DFT results

Within PBEsol+DMFT, AlVSe4 (P2/m) is found to have a largest long-lived d-shell local moment in the paramagnetic state of 0.417 μ_B, a largest equal-time local magnetic moment of any d shell of 1.815 μ_B and a mass enhancement m*/m of 1.330.
Within PBEsol+DMFT, LiLuPdGe (F-43m) is found to have a largest long-lived d-shell local moment in the paramagnetic state of 0.028 μ_B and a largest equal-time local magnetic moment of any d shell of 0.779 μ_B.
FeBiO4 (I41/a) was studied in PBEsol+DMFT, where its largest long-lived d-shell local moment in the paramagnetic state equals 3.074 μ_B and its largest equal-time local magnetic moment of any d shell equals 3.354 μ_B.
Within PBEsol+DMFT, Li3NbS2Se2 (Cmm2) (-1.6% biaxial strain in the (100) plane) is found to have a largest long-lived d-shell local moment in the paramagnetic state of 0.044 μ_B and a largest equal-time local magnetic moment of any d shell of 1.662 μ_B.
Within PBEsol+DMFT, CaNi2AlGa (I-4m2) is found to have a largest long-lived d-shell local moment in the paramagnetic state of 0.043 μ_B, a largest equal-time local magnetic moment of any d shell of 0.954 μ_B and a mass enhancement m*/m of 1.167.
Within PBEsol+DMFT, HfMgTi2Bi2 (I4mm) is found to have a largest long-lived d-shell local moment in the paramagnetic state of 0.350 μ_B, a largest equal-time local magnetic moment of any d shell of 1.718 μ_B and a mass enhancement m*/m of 1.261.
V2SSe3 (Pmn21) (ε_biax = +3% in the (001) plane, all other strains zero) was studied in PBEsol+DMFT, where its largest long-lived d-shell local moment in the paramagnetic state equals 0.867 μ_B, its largest equal-time local magnetic moment of any d shell equals 1.968 μ_B and its mass enhancement m*/m equals 1.797.
Within PBEsol+DMFT, TiSnPt2S8 (P2/m) is found to have a largest long-lived d-shell local moment in the paramagnetic state of 0.024 μ_B, a largest equal-time local magnetic moment of any d shell of 1.415 μ_B and a mass enhancement m*/m of 1.016.
Within PBEsol+DMFT, CoV3Ge2 (P3m1) is found to have a largest long-lived d-shell local moment in the paramagnetic state of 0.418 μ_B, a largest equal-time local magnetic moment of any d shell of 1.932 μ_B and a mass enhancement m*/m of 1.430.
Tl2MnSnTe4 (I-42m) (+1% biaxial strain in the (001) plane) was studied in PBEsol+DMFT, where its largest long-lived d-shell local moment in the paramagnetic state equals 4.799 μ_B and its largest equal-time local magnetic moment of any d shell equals 4.821 μ_B.
Ir8Ni (I4/mmm) (under 5 GPa) was studied in PBEsol+DMFT, where its largest long-lived d-shell local moment in the paramagnetic state equals 0.117 μ_B, its largest equal-time local magnetic moment of any d shell equals 1.068 μ_B and its mass enhancement m*/m equals 1.058.
Within PBEsol+DMFT, chromium titanium aluminum carbide (P63/mmc) (uniaxial strain ε = +2% along [0001]) is found to have a largest long-lived d-shell local moment in the paramagnetic state of 0.548 μ_B, a largest equal-time local magnetic moment of any d shell of 1.987 μ_B and a mass enhancement m*/m of 1.541.
Nb3WFe2 (P4/mmm) was studied in PBEsol+DMFT, where its largest long-lived d-shell local moment in the paramagnetic state equals 0.710 μ_B, its largest equal-time local magnetic moment of any d shell equals 1.871 μ_B and its mass enhancement m*/m equals 1.806.
Within PBEsol+DMFT, Co2FeSi (P42/mmc) is found to have a largest long-lived d-shell local moment in the paramagnetic state of 2.527 μ_B and a largest equal-time local magnetic moment of any d shell of 2.741 μ_B.
Within PBEsol+DMFT, Mn2Fe5Al (I4/mmm) is found to have a largest long-lived d-shell local moment in the paramagnetic state of 2.252 μ_B and a largest equal-time local magnetic moment of any d shell of 2.559 μ_B.
Within PBEsol+DMFT, bismuth chromite (R3c) (remark: not the ground state) is found to have a largest long-lived d-shell local moment in the paramagnetic state of 2.902 μ_B and a largest equal-time local magnetic moment of any d shell of 3.041 μ_B.